First-principles data

[one-shot HSE06 on r2SCAN+rVV10 orbitals and geometries] Pca2_1 Hf₀.₅Zr₀.₅O₂ (111) slab in vacuum (5 cation layers), [001] polar axis, layer-by-layer Hf/Zr ordering, biaxial strain ε = +3%, adsorbate-free (remark: not checked against measurements; the k-mesh can miss a band edge): ionization potential (IP) on the positive-polarization side = 7.15 eV, E_vac − E_VBM at the negative polar surface = 7.68 eV, EA of the positively polarized surface = 2.20 eV, depth of the conduction band minimum below the vacuum level of the negative polar face = 2.72 eV, computed energy gap (counting any surface states) = 4.95 eV
[harmonic transition-state theory on optB88-vdW//rev-vdW-DF2] the reaction Ti(NH3)I4* → Ti(NH2)I4* + H* on N/Ti-terminated TiN(100) (remark: the same calculation in rev-vdW-DF2 missed its lab check on barriers): log10 k_fwd (s⁻¹) at 200 °C = -3.8, log10 k_fwd (s⁻¹) at 300 °C = -1.1, log10 k_fwd (s⁻¹) at 400 °C = 0.9, lg(k_rev/s⁻¹) at 300 °C, site-normalised, unit coverages = 4.2
[HSE06] c-elemental silicon, interstitial Ru, charge -1, spin 1/2, about D2d symmetry, nucleus: Si with 4 Si at 2.35 to 2.36 Å, 5.94 Å from the atom with the most spin, mean of 4 alike (remark: the isotropic part lacks core polarization): ²⁹Si A-tensor principal component of least magnitude = 5.18 MHz, ²⁹Si hyperfine parameter A2 (principal values ordered by magnitude) = 5.83 MHz, ²⁹Si HF tensor principal value Aii (largest in magnitude) = 6.21 MHz
[HSE06 ΔSCF on r2SCAN geometries] indium gallium zinc oxide (space group P2/m), Sn-Al pair (Sn_Ga–Al_Ga), Ga and Zn ordered in rows, charge +1, atom: Sn with 5 O at 1.98 to 2.12 Å, part of the defect (remark: such values missed their lab check, which had only other elements): Sn 3d core-level binding energy shift relative to substitutional Sn on the Ga site in charge state +1 = 0.02 eV